Calculated properties

formula; system; theory; result
γ-InSe; Ge_{Se}, lattice site of multiplicity 3 and Wyckoff letter a, bonded to 3 In, bond lengths averaging 2.65 Å; HSE06; "distance from the Ge atom to its nearest neighbour, In (charge 0) 2.57 Å; displacement of the Ge atom from the lattice site (charge 0) 0.20 Å; distance from the Ge atom to its nearest neighbour, In (charge -1) 2.58 Å; displacement of the Ge atom from the lattice site (charge -1) 0.19 Å; distance from the Ge atom to its nearest neighbour, In (charge -2) 2.61 Å; displacement of the Ge atom from the lattice site (charge -2) 0.53 Å"
InP; Ge_{P}; DD-RSH-CAM; "distance from the Ge atom to its nearest neighbour, In (charge +1) 2.61 Å; displacement of the Ge atom from the lattice site (charge +1) 0.04 Å; distance from the Ge atom to its nearest neighbour, In (charge 0) 2.57 Å; displacement of the Ge atom from the lattice site (charge 0) 0.04 Å; distance from the Ge atom to its nearest neighbour, In (charge -1) 2.55 Å; displacement of the Ge atom from the lattice site (charge -1) 0.02 Å"